- (30-34) twin interface in WC-type TaN: LAK + Landauer transport (remark: the same calculation in r2SCAN missed its lab check on pure metals' clean boundaries; a lower structure may exist; sensitive to the cell, as the crystal has few channels) area-normalized resistance 152 fΩ m², average electron reflection coefficient 78.0 %, specific Landauer conductance (per unit area) 0.005144 ×10¹⁵ S/m²
- the Ti-terminated C49 TiSi2(010) / 8 Cl atoms per nm² / Si2-terminated C49 TiSi2(010) junction, listed from the bottom up, close-packed rows parallel: r²SCAN + Landauer transport (remark: this method missed its lab check on sharp joins of pure metals; an idealized interface) area-normalized resistance 153 fΩ m², average electron reflection coefficient 97.1 %, specific Landauer conductance (per unit area) 0.006327 ×10¹⁵ S/m²